First-principles data

* YSc4Al2 in R-3m: r2SCAN states at the Fermi level 0.84 per eV per atom
* Ba4YRu3O12 in Cm: r2SCAN volume 14.6 Å³ per atom
* HfPdAuZn in F-43m: r2SCAN interband ε2 (0.5 eV) 87, interband ε2 (0.75 eV) 69, interband ε2 (1 eV) 31, interband ε2 (1.25 eV) 17, interband ε2 (1.5 eV) 11, interband ε2 (2 eV) 5.3
* Mg2VIr3 in Cmmm: r2SCAN mean Bader basin volume (Mg) 4.7 Å³, mean Bader basin volume (V) 8.5 Å³, mean Bader basin volume (Ir) 22.6 Å³
* Cs2Rb2HgSb2 in R-3m: r2SCAN+rVV10 mean Bader charge (Cs) 0.70 e, mean Bader charge (Rb) 0.74 e, mean Bader charge (Hg) -0.49 e, mean Bader charge (Sb) -1.19 e
* K2SiO3 in P21/c: r2SCAN electron density of states mass 0.51 m_e, effective density of conduction states at 300 K 9.2e+18 per cm³, distance to the next conduction band 0.56 eV, hole density of states mass 25 m_e, effective density of valence states at 300 K 3.2e+21 per cm³, distance to the next valence band 0.00 eV
* orthorhombic zirconium tungstate phosphate: r2SCAN field gradient Vzz (Zr) -5.06 ×10²¹ V/m², field gradient's asymmetry (Zr) 0.22, quadrupole coupling size (Zr) 21.5 MHz, highest NQR line (Zr) 6.40 MHz, field gradient Vzz (W) 3.60 ×10²¹ V/m², field gradient's asymmetry (W) 0.39
* RhPt2Al4 in R-3m: r2SCAN nearest neighbours (Pt–Al) 2.51 Å, nearest neighbours (Rh–Al) 2.61 Å
* Sc8Al2Sn in C2/m: r2SCAN magnetic moment 0.00 μB per atom
* K2ZnTe2 in Ibam: r2SCAN+rVV10 mean Bader charge (K) 0.80 e, mean Bader charge (Zn) 0.54 e, mean Bader charge (Te) -1.07 e
* Ca2RuPdSn4 in Amm2: r2SCAN (remark: metallic, and in good metals electrons carry most of the heat) bulk over shear modulus 1.95, longitudinal sound speed 4.14 km/s, transverse sound speed 2.29 km/s, mean sound speed 2.55 km/s, Debye temperature 269 K, minimum lattice thermal conductivity 0.61 W/(m K)
* FeCrF6 in R-3: r2SCAN+U effective density of valence states at 300 K 1.9e+21 per cm³, distance to the next valence band of its spin 0.00 eV, distance to the valence top of the other spin 1.53 eV